First-principles data

Task: estimate the transition-state theory on optB88-vdW//r2SCAN+rVV10 result for isopropoxodimethylaluminium adsorbed on a-SiO2 with an OH site density of 4.1 sites/nm² (lateral cell area: 1.45 nm²) (remark: not checked against measurements; one patch of a glass that a learned potential made; the reference surface relaxed to a lower form; the slab has a lower form).
Answer: Arrhenius activation energy E_a,des for desorption of the intact molecule, T = 250 °C 1.87 eV, log10 of the rate constant for non-dissociative desorption in s⁻¹ at 150 °C -1.8, log10 of the rate constant for non-dissociative desorption in s⁻¹ at 250 °C 2.5, log10 of the rate constant for non-dissociative desorption in s⁻¹ at 350 °C 5.4 and log10 of the rate constant for non-dissociative desorption in s⁻¹ at 450 °C 7.5

Task: estimate the transition-state theory on r2SCAN+rVV10 result for RuO4 adsorbed on non-crystalline Si3N4 with 4.3 surface NH2 and 4.3 surface NH per square nanometer (lateral cell area: 1.16 nm²) (remark: not checked against measurements; an electron probably moves on adsorption; its electronic state is in doubt; one patch of a glass that a learned potential made; the slab has a lower form).
Answer: Arrhenius activation energy E_a,des for desorption of the intact molecule, T = 250 °C 0.91 eV, log10 of the prefactor of molecular desorption in s⁻¹ at 250 °C 17.8, log10 of the rate constant for non-dissociative desorption in s⁻¹ at 150 °C 6.9, log10 of the rate constant for non-dissociative desorption in s⁻¹ at 250 °C 9.0, log10 of the rate constant for non-dissociative desorption in s⁻¹ at 350 °C 10.4 and log10 of the rate constant for non-dissociative desorption in s⁻¹ at 450 °C 11.4

Q: What does transition-state theory on r2SCAN+rVV10 give for tetrakis(dimethylamido)hafnium adsorbed on a full inhibitor layer of N,N-dimethylaniline (bound by PhNMe2 → C8H10N* + ½ H2; 1.9 per nm²), less one molecule per cell, on clean (0001) facet of Ru (lateral cell area: 1.57 nm²) (remark: not checked against measurements; with estimated vibrations)?
A: The Arrhenius activation energy E_a,des for desorption of the intact molecule, T = 250 °C is 2.58 eV, the log10 of the prefactor of molecular desorption in s⁻¹ at 250 °C is 23.6, the log10 of the rate constant for non-dissociative desorption in s⁻¹ at 150 °C is -7.2, the log10 of the rate constant for non-dissociative desorption in s⁻¹ at 250 °C is -1.3 and the log10 of the rate constant for non-dissociative desorption in s⁻¹ at 350 °C is 2.7.

Q: What does transition-state theory on HSE06-D3(BJ)//r2SCAN+rVV10 give for chlorotrimethylsilane adsorbed on a-Al2O3 with an OH site density of 7.2 sites/nm² (lateral cell area: 1.11 nm²) (remark: not checked against measurements; one patch of a glass that a learned potential made; the slab has a lower form)?
A: The Arrhenius activation energy E_a,des for desorption of the intact molecule, T = 250 °C is 0.74 eV, the log10 of the rate constant for non-dissociative desorption in s⁻¹ at 150 °C is 7.6, the log10 of the rate constant for non-dissociative desorption in s⁻¹ at 250 °C is 9.3, the log10 of the rate constant for non-dissociative desorption in s⁻¹ at 350 °C is 10.5 and the log10 of the rate constant for non-dissociative desorption in s⁻¹ at 450 °C is 11.3.